r2SCAN+rVV10, from the optical spectrum predicts that monoclinic Te2V (C2/m, #12) has a plasma energy of the free electrons of 2.95 eV.

r2SCAN+rVV10 gives Ba3ThS7 (Imm2) a density of 4.65 g/cm³, an energy above competing phases of -7 meV/atom and a cohesive energy of 5.19 eV/atom.

HSE06 predicts that orthorhombic Cu2GeS2Se (Imm2, #44) has a theoretical band gap of 0.69 eV.

r2SCAN predicts that hexagonal AuC3Ta2V2 (P63/mmc, #194) has a formation energy of -0.56 eV per atom.

r2SCANh, of the electrons alone, at long wavelengths gives RaMo3O10 (P21/c) a birefringence of 0.231 and a refractive index of 2.018.

r2SCAN predicts that orthorhombic SSc3 (Cmcm, #63) (remark: the magnetic order is undecided) has a largest atomic moment of 0.16 μB, a magnetisation of 0.00 T, a size of the spin polarisation at Fermi level of 0.00 % and a lead of parallel spins over the best other order of -2 meV per magnetic atom.

r2SCAN+rVV10 gives Li3MgGe (Cmcm) a bulk modulus of 36 GPa.

r2SCAN predicts that the (10-13) surface of Cr2S3 (P-31c) (remark: may be polar) has a surface energy of 1.02 J/m².

r2SCAN+rVV10 predicts that the (100) surface of beta-ZnP2 (P21/c) has an ionization energy of 4.60 eV.

r2SCAN gives Cr2SiO5 (I41/amd) a bulk modulus of 211 GPa.

Experimentally, AsGa (zincblende, F-43m) has a density of 5.36 g/cm³ and a cohesive energy of 155 kcal/mol, or 3.36 eV per atom. r2SCAN predicts that 2H-AsGa has a density of 5.28 g/cm³, an energy above competing phases of 11 meV/atom and a cohesive energy of 3.30 eV/atom.

r2SCAN gives rhombohedral Pr3Pt4 (R-3, #148) a formation energy of -1.15 eV per atom.

r2SCAN predicts that orthorhombic O8SnTi3 (Cmmm, #65) has a magnetic moment of 0.00 μB per atom.

r2SCAN gives Sc3RhZn2 (Cmmm) a magnetic moment of 0.00 μB per atom.

r2SCANh gives BaCdO2 (Pnma) a theoretical band gap of 2.20 eV.

r2SCAN+rVV10 predicts that tetragonal GeMgRb2Te4 (I-42m, #121) has a volume of 34.6 Å³ per atom.

HSE06 predicts that orthorhombic Ba3NiO4 (Pbam, #55) has a theoretical band gap of 1.72 eV.

r2SCANh gives palmierite-type Ba3Nb2O8 a magnetic moment of 0.00 μB per atom.

r2SCAN+rVV10 predicts that CaB2C2 (I4/mcm) has a magnetic moment of 0.00 μB per atom.

r2SCAN gives Cu3SiS4 (I-42m) a bulk modulus of 90 GPa.

r2SCAN+rVV10 predicts that Fe5Al6 (Immm) has a bulk modulus of 132 GPa.

r2SCAN gives monoclinic Li3Ni4O8Ti (C2/m, #12) a largest atomic moment of 1.59 μB, a magnetisation of 0.25 T, a size of the spin polarisation at Fermi level of 100 % and a lead of parallel spins over the best other order of -87 meV per magnetic atom.

the bands' velocities (r2SCAN, with PBEsol's spin-orbit correction) predicts that trigonal Hf2N3Sc (P-3m1, #164) has a plasma energy in r2SCAN, with any correction for spin-orbit coupling of 7.07 eV.

HSE06 predicts that orthorhombic Hf2LiN3 (Cmcm, #63) has a lattice thermal conductivity along a at 300 K by the Boltzmann equation in HSE06 of 12.59 W/(m K), a lattice thermal conductivity along b at 300 K by the Boltzmann equation in HSE06 of 11.27 W/(m K), a lattice thermal conductivity along c at 300 K by the Boltzmann equation in HSE06 of 24.62 W/(m K), a free path beyond which half of the heat is carried at 300 K by the Boltzmann equation in HSE06 of 97.7 nm, a mean lattice thermal conductivity with one isotope of each element at 300 K by the Boltzmann equation in HSE06 of 16.27 W/(m K) and a share of the heat-carrying phonons' scattering that is by four-phonon collisions at 300 K by the Boltzmann equation in HSE06 of 7.4 %.

r2SCAN, from the optical spectrum gives Co6Si2B (P-62m) a plasma energy of the free electrons of 2.18 eV.

HSE06 gives Ag2ZnGeTe4 (I-4) a theoretical least direct gap of 0.90 eV and a theoretical band gap with spin-orbit coupling of 0.68 eV.

HSE06 predicts that SrCoRuO5 (P21/c) has a theoretical band gap of 1.80 eV.

r2SCAN+U gives monoclinic Fe2O13V4 (P21/c, #14) a shear modulus of 29 GPa and a Young's modulus of 70 GPa.

r2SCAN predicts that cubic CPu6Tl2 (Fm-3m, #225) has a volume of 25.3 Å³ per atom.

r2SCAN gives tetragonal NaO2Tb (I41/amd, #141) a lattice thermal conductivity in its best direction at 300 K by the Boltzmann equation in r2SCAN of 7.49 W/(m K).

r2SCAN predicts that MgPd7Au4 (P4/mmm) (remark: the magnetic order is undecided) has a magnetic moment of 0.03 μB per atom.

Meep, on r2SCAN with the gap of ABINIT's r2SCAN gives orthorhombic InMoO4 (Cmmm, #65) (gap: own) a mask's difference in best focus between two pitches of 8.8 nm and a contrast of the mask's dense lines of 100 %.